First-principles data

Q: What does HSE06 (relaxed in HSE06) give for interstitial O in amorphous In-Ga-Zn oxide (In:Ga:Zn = 2:3:1) (at a site where it rests at charge 0 as a peroxide ion, with O bonded to Ga at 1.93 Å, In at 2.18 Å, In at 2.41 Å, and O bonded to Ga at 2.04 Å, Ga at 2.25 Å) (remark: a learned potential made the glass; not checked against measurements, and a related check on crystals missed; one site in one model)?
A: The effective two-electron correlation energy (U_eff) is -0.55 eV.

Task: estimate the HISS result for amorphous InGaZnO4 (quenching rate = 270 K/ps) with one O atom replaced by N (first shell of the O site before the defect is introduced: Ga at 1.82 Å, In at 2.13 and 2.18 Å) (remark: a learned potential made the glass; not checked against measurements, and a related check on crystals missed; a single hole may be bound too weakly; one site in one model).
Answer: effective two-electron correlation energy (U_eff) 0.87 eV

Q: What does HISS give for the N_O defect in a-In-Ga-Zn-O with a cation ratio of In:Ga:Zn = 1:1:2 (O site originally coordinated by Zn (1.97 Å) and three In (2.12, 2.17 and 2.30 Å)) (remark: a learned potential made the glass; not checked against measurements, and a related check on crystals missed; a single hole may be bound too weakly; one site in one model)?
A: The effective two-electron correlation energy (U_eff) is -0.14 eV.

Task: estimate the TASK result for missing O atom near the interface of amorphous SiO2 with amorphous InGaZnO4 (site in the amorphous InGaZnO4 film, 4.2 Å off interface 1, bonds to 1 gallium and 2 indium) (remark: one site in one model; a nearby site is lower; a lower state of another sort isn't counted; not converged with the cell's size; a lower structure may be missing; the same calculation in HSE06 missed its lab check).
Answer: effective Hubbard correlation energy U of the defect at charge +1 -0.72 eV

Task: estimate the TASK result for missing O atom near the interface of amorphous Hf0.5Zr0.5O2 with amorphous SiO2 (within a-SiO2, 3.1 Å beyond interface 1, first shell of 2 Si) (remark: one site in one model; a nearby site is lower; a lower state of another sort isn't counted; not converged with the cell's size; the same calculation in HSE06 missed its lab check).
Answer: effective Hubbard correlation energy U of the defect at charge +1 -0.56 eV

Task: estimate the HSE06 hybrid DFT result for (O2)_i in a-InZnO (In:Zn = 1:2) (at a site beside a void where it rests at charge 0 as a triplet O2 molecule, with O bonded to In at 2.52 Å, In at 2.55 Å, and O bonded to Zn at 2.49 Å) (remark: a learned potential made the glass; not checked against measurements, and a related check on crystals missed; one site in one model; includes a lasting rearrangement of the glass).
Answer: effective two-electron correlation energy (U_eff) 0.07 eV

Task: estimate the HSE06 (relaxed in HSE06) result for STHs (O-O peroxide defect, q = +2) in a-In-Zn-O (In/Zn = 1/1) (on atoms up to a few Å from a valence-band-edge O atom initially bound to Zn at 1.90 and 1.92 Å and to In at 2.13 Å) (remark: a learned potential made the glass; not checked against measurements, and a related check on crystals missed; one site in one model; includes a lasting rearrangement of the glass).
Answer: effective two-electron correlation energy (U_eff) -0.67 eV

Task: estimate the DD-PBE0 result for N on O's site in amorphous In-Ga-Zn oxide (In:Ga:Zn = 2:1:3) (mean over sites) (remark: a learned potential made the glass; not checked against measurements, and a related check on crystals missed; a single hole may be bound too weakly).
Answer: effective two-electron correlation energy (U_eff) -0.04 eV

Task: estimate the TASK result for interstitial O near the interface of amorphous Al2O3 on amorphous InGa3Zn2O8 (0.9 Å into the amorphous InGa3Zn2O8 from interface 2, bonded to 1 Al + 1 Ga + 1 O at charge +2, bonded to 1 Ga + 1 In + 1 Zn at charge -2) (remark: one site in one model; includes a wider rearrangement of the stack; the defect moves or rebonds away from this site; not converged with the cell's size; its depth differs with its charge; the same calculation in HSE06 missed its lab check).
Answer: effective Hubbard correlation energy U of the defect at charge 0 0.50 eV and effective Hubbard correlation energy U of the defect at charge -1 0.02 eV

Task: estimate the HISS result for the N_O defect in a-In-Ga-Zn-O with a cation ratio of In:Ga:Zn = 2:1:2 (O site originally coordinated by two Ga at 1.82 and 1.85 Å and one Zn at 1.98 Å) (remark: a learned potential made the glass; not checked against measurements, and a related check on crystals missed; a single hole may be bound too weakly; one site in one model).
Answer: effective two-electron correlation energy (U_eff) 0.17 eV

Task: estimate the HSE06 (relaxed in HSE06) result for self-trapped holes (a peroxide at charge +2) in amorphous In-Ga-Zn oxide (In:Ga:Zn = 4:2:3) (on atoms within a few Å of an O site at the top of the valence band, originally bonded to Ga at 1.83 Å, Zn at 1.89 Å, Zn at 1.92 Å) (remark: a learned potential made the glass; not checked against measurements, and a related check on crystals missed; one site in one model).
Answer: effective two-electron correlation energy (U_eff) -0.66 eV

Q: What does HSE06 hybrid DFT give for nitrogen vacancy near the Si4O5N2/Si(001) interface (within a-Si4O5N2, 0.4 Å beyond interface 1, first shell of 3 Si) (remark: one site in one model; the defect moves or rebonds away from this site; this method missed its lab check)?
A: The effective Hubbard correlation energy U of the defect at charge 0 is 0.24 eV.

Task: estimate the HSE06 hybrid DFT result for an O vacancy near the SiO2/4H-SiC(11-20) interface (within a-SiO2, 3.9 Å beyond interface 1, first shell of 2 Si) (remark: one site in one model; not converged with the cell's size; this method missed its lab check).
Answer: effective Hubbard correlation energy U of the defect at charge +1 -2.10 eV

Q: What does r2SCAN meta-GGA give for nitrogen substituting for oxygen in amorphous Ga2O3 (site: O, original bonds: O–Ga 1.82 Å, O–Ga 1.87 Å, O–Ga 2.16 Å) (remark: a learned potential made the glass; not checked against measurements, and a related check on crystals missed; a single hole may be bound too weakly; one site in one model)?
A: The effective two-electron correlation energy (U_eff) is 0.00 eV.

Task: estimate the HISS result for interstitial H near the interface of SiO2 on Si(001) (model 3) (8.3 Å into the Si from interface 1, bonded to 2 Si at charge +1, bonded to 1 Si at charge -1) (remark: one site in one model; the same calculation in HSE06 missed its lab check).
Answer: effective Hubbard correlation energy U of the defect at charge 0 -0.18 eV

Task: estimate the DD-PBE0 result for a peroxide defect formed by hole self-trapping (charge state +2) in amorphous In-Ga-Zn-O (In:Ga:Zn = 3:2:1) (within a few Å of a VBM O site, initial bonds: O–In 2.01 Å, O–In 2.04 Å, O–In 2.11 Å) (remark: a learned potential made the glass; not checked against measurements, and a related check on crystals missed; a single hole may be bound too weakly; one site in one model).
Answer: effective two-electron correlation energy (U_eff) -0.54 eV

Task: estimate the HISS result for V_O near the SiO2/GaN interface on the polar faces of GaN (interface 1, GaN (0001) (Ga face)/amorphous SiO2, d = 0.7 Å into the SiO2, site bonded to 2 Ga + 1 Si atoms) (remark: one site in one model; includes a wider rearrangement of the stack; the same calculation in HSE06 missed its lab check).
Answer: effective Hubbard correlation energy U of the defect at charge -1 0.50 eV

Task: estimate the HSE06 hybrid DFT result for an interstitial O2 molecule in amorphous In-Ga-Zn oxide (In:Ga:Zn = 1:4:1) (at a site beside a void where it rests at charge 0 as a triplet O2 molecule, with O bonded to Zn at 2.37 Å, and O bonded to Zn at 2.50 Å) (remark: a learned potential made the glass; not checked against measurements, and a related check on crystals missed; one site in one model).
Answer: effective two-electron correlation energy (U_eff) 0.72 eV

Q: What does DD-PBE0 give for O interstitial in amorphous In-Ga-Zn-O (In:Ga:Zn = 10:1:1) (site that forms a peroxide in charge state 0, with one O bonded to In at 2.29 and 2.37 Å and the other to Zn at 2.07 Å and In at 2.18 and 2.30 Å) (remark: a learned potential made the glass; not checked against measurements, and a related check on crystals missed; a single hole may be bound too weakly; one site in one model)?
A: The effective two-electron correlation energy (U_eff) is 0.00 eV.

Task: estimate the r2SCAN meta-GGA result for an N vacancy near the interface of Si3N4 on Si(111) (2.9 Å into the amorphous Si3N4 from interface 2, at a site bonded to 3 Si) (remark: one site in one model; includes a wider rearrangement of the stack; the same calculation in HSE06 missed its lab check).
Answer: effective Hubbard correlation energy U of the defect at charge 0 -2.16 eV

Task: estimate the HISS result for interstitial molecular O2 in amorphous In-Ga-Zn-O with In:Ga:Zn of 1:2:1 (adjacent to a void, where the charge 0 state is a triplet O2 molecule with no metal bound to either O) (remark: a learned potential made the glass; not checked against measurements, and a related check on crystals missed; one site in one model).
Answer: effective two-electron correlation energy (U_eff) 0.43 eV

Task: estimate the DD-PBE0 result for O interstitial in amorphous In-Ga-Zn-O (In:Ga:Zn = 3:1:2) (site whose relaxed q = 0 state is a peroxy group, bonds in Å: first O to Ga 1.86 and In 2.27, second O to Zn 2.02 and In 2.32) (remark: a learned potential made the glass; not checked against measurements, and a related check on crystals missed; a single hole may be bound too weakly; one site in one model).
Answer: effective two-electron correlation energy (U_eff) -0.95 eV

Task: estimate the HSE06 (relaxed in HSE06) result for N on O's site in amorphous In-Ga-Zn oxide (In:Ga:Zn = 1:3:2) (at an O site originally bonded to Ga at 1.87 Å, Ga at 1.87 Å, Ga at 1.88 Å) (remark: a learned potential made the glass; not checked against measurements, and a related check on crystals missed; one site in one model).
Answer: effective two-electron correlation energy (U_eff) 0.75 eV

Task: estimate the HSE06 hybrid DFT result for interstitial hydrogen close to the interface between Al2O3 and GaN(0001) (in a-Al2O3, 0.6 Å from interface 1 with the Ga face (0001) of GaN, relaxed with 1 O bond(s) at charge +1 and 1 Al bond(s) at charge -1) (remark: one site in one model; its depth differs with its charge; this method missed its lab check).
Answer: effective Hubbard correlation energy U of the defect at charge 0 -3.80 eV